DFT results

LAK on r2SCAN geometries gives crystalline Si3Ge (P-4m2) with 3.8×10²⁰ cm⁻³ of Tl impurities at 3.12% Ge-site occupancy (non-SOC calculation, ordered alloy host at its undoped r2SCAN lattice constants, periodic neutral impurity array) (remark: not checked against measurements) an energy of the conduction valley at 0.33 of the way from Γ to Z relative to the band edge in the undoped host of 0.156 eV and a change on doping in the energy of the conduction valley at 0.33 of the way from Γ to Z relative to the band edge of 0.008 eV.